Relaxed structures from a DFT study of the aqueous equilibrium [SiO2(OH)2]²⁻ + C6H6O3 ⇌ [SiO2(C6H5O3)(OH)]²⁻ + H2O; ligand, in any protonation state: maltolate

They can include metastable forms and fragments. Learned potentials proposed many of the starting structures.

A dissolved species (6 C, 6 H, 6 O and 1 Si atoms, charge -2, singlet), relaxed in B3LYP-D4 in a continuum of water:
19
pbc="F F F"
Si -0.546 0.95 2.37
C 1.328 -1.803 0.631
C 0.644 -0.942 -0.37
O 0.424 -1.585 -1.549
C -0.165 -0.961 -2.578
C -0.55 0.335 -2.513
C -0.343 1.105 -1.306
O -0.655 2.315 -1.212
C 0.266 0.367 -0.197
O 0.49 1.009 0.961
H 0.658 -2.609 0.971
H 1.633 -1.213 1.502
H 2.215 -2.272 0.176
H -0.283 -1.613 -3.445
H -1.019 0.805 -3.379
O -1.759 2.083 1.973
O -1.25 -0.471 2.413
O 0.361 1.5 3.553
H -1.45 2.999 2

A dissolved species (6 C, 10 H, 8 O and 1 Si atoms, charge -2, singlet), relaxed in B3LYP-D4 in a continuum of water:
25
pbc="F F F"
Si 0.776 0.408 -1.91
C 1.406 -0.593 2.135
C -0.012 -0.277 1.807
O -0.888 -0.816 2.703
C -2.205 -0.633 2.581
C -2.738 0.113 1.581
C -1.886 0.734 0.598
O -2.342 1.462 -0.324
C -0.447 0.478 0.735
O 0.402 1.018 -0.123
H 1.557 -0.567 3.225
H 1.68 -1.601 1.78
H 2.078 0.129 1.656
H -2.772 -1.136 3.365
H -3.819 0.248 1.523
O 1.238 -0.139 -3.556
O 1.841 1.828 -2.061
O -0.576 1.355 -2.525
O -0.326 -0.991 -1.678
O 2.13 -0.54 -1.16
H 0.688 -0.898 -3.787
H 2.712 1.59 -1.719
H -1.21 1.502 -1.799
H 0.14 -1.668 -1.169
H 2.574 -1.009 -1.879

A dissolved species with 12 outer waters (6 C, 30 H, 18 O and 1 Si atoms, charge -2, singlet), relaxed in B3LYP-D4 in a continuum of water:
55
pbc="F F F"
Si -0.956 -0.08 0.047
C 1.425 -1.979 -2.141
C 0.622 -1.041 -2.968
O 0.547 -1.411 -4.27
C -0.147 -0.685 -5.157
C -0.782 0.461 -4.817
C -0.739 0.946 -3.457
O -1.29 2.018 -3.102
C -0.008 0.094 -2.528
O 0.067 0.457 -1.227
H 0.888 -2.933 -2.018
H 1.617 -1.556 -1.149
H 2.382 -2.192 -2.642
H -0.123 -1.121 -6.157
H -1.327 1.026 -5.574
O -2.299 0.896 -0.008
O -1.405 -1.58 -0.263
O -0.087 0.183 1.36
H -2.149 1.821 0.303
O 1.673 -2.765 2.789
H 2.092 -1.963 2.402
H 1.078 -3.086 2.069
O 0.235 2.417 2.621
H 0.117 2.143 3.557
H 0.087 1.555 2.104
O -0.156 3.863 -1.387
H -0.576 3.188 -1.972
H 0.704 3.449 -1.146
O 2.833 2.394 1.886
H 3.346 3.144 2.222
H 1.915 2.499 2.255
O -2.438 -2.459 -2.534
H -2.153 -3.383 -2.582
H -2.022 -2.11 -1.689
O 2.464 -0.45 1.44
H 1.489 -0.213 1.358
H 2.875 0.392 1.705
O -0.48 -1.069 3.642
H 0.246 -1.725 3.585
H -0.41 -0.602 2.754
O -0.055 -3.583 0.769
H -0.743 -4.137 1.165
H -0.554 -2.799 0.374
O -1.685 3.459 0.873
H -1.047 3.209 1.578
H -1.121 3.678 0.09
O -3.521 -2.495 1.057
H -4.229 -2.558 0.4
H -2.738 -2.126 0.551
O -0.059 1.165 5.14
H -0.164 0.296 4.668
H 0.802 1.108 5.581
O 2.1 2.318 -0.814
H 1.468 1.569 -0.864
H 2.392 2.353 0.125

A dissolved species with 12 outer waters (6 C, 34 H, 20 O and 1 Si atoms, charge -2, singlet), relaxed in B3LYP-D4 in a continuum of water:
61
pbc="F F F"
Si 0.48 -0.053 -0.297
C 1.863 -0.421 3.666
C 0.387 -0.327 3.504
O -0.292 -0.854 4.561
C -1.629 -0.833 4.604
C -2.376 -0.259 3.63
C -1.74 0.352 2.49
O -2.385 0.948 1.588
C -0.281 0.244 2.446
O 0.378 0.759 1.408
H 2.162 0 4.64
H 2.195 -1.472 3.643
H 2.37 0.125 2.864
H -2.022 -1.313 5.501
H -3.464 -0.249 3.715
O 0.65 -0.67 -1.98
O 1.649 1.215 -0.723
O -0.923 0.948 -0.773
O -0.653 -1.33 0.144
O 1.782 -1.127 0.306
H 0.158 -1.5 -2.037
H 1.651 1.955 -0.096
H -1.493 1.056 0.019
H -0.238 -2.041 0.65
H 2.66 -0.729 0.258
O -0.002 0.505 -4.261
H 0.257 0.052 -3.403
H 0.314 -0.08 -4.965
O -3.111 -2.285 0.326
H -3.407 -2.337 -0.609
H -2.242 -1.802 0.259
O 3.057 -1.298 -2.989
H 2.166 -1.06 -2.603
H 3.051 -0.914 -3.878
O 4.231 0.463 -1.124
H 3.33 0.827 -0.934
H 4.028 -0.195 -1.824
O 1.674 2.485 -3.115
H 1.706 1.986 -2.255
H 1.174 1.881 -3.703
O -1.544 -4.474 1.266
H -2.118 -3.754 0.92
H -0.65 -4.079 1.322
O -3.672 -2.196 -2.433
H -3.237 -1.318 -2.603
H -4.601 -2.066 -2.674
O -0.358 4.872 0.349
H 0.028 5.721 0.087
H -0.482 4.369 -0.502
O 1.123 -3.358 1.545
H 1.176 -3.19 2.498
H 1.501 -2.533 1.118
O 1.495 3.201 1.61
H 1.027 2.332 1.664
H 0.842 3.814 1.205
O -2.475 0.208 -2.801
H -1.912 0.445 -2.004
H -1.832 0.253 -3.535
O -0.726 3.363 -1.861
H 0.101 3.283 -2.381
H -0.804 2.457 -1.44
